{"formula": "amorphous Si3N4 with 4.3 NH2 and 4.3 NH per nm²", "case": "band of the symmetric N-H stretch of hydrogen-bonded NH2 bonded to Si (mixed with the antisymmetric N-H stretch of weakly hydrogen-bonded NH2 bonded to Si; one mode per cell) at the reacting site before the step N-H* + SiMe3(NMe2) → N-SiMe3* + HNMe2, 1.2 nm² cell", "xc": "rev-vdW-DF2", "remark": "not checked against measurements; one small patch, and a learned potential made the glass", "IR intensity per cell from the dynamic dipole normal to the surface [km/mol]": 0.6}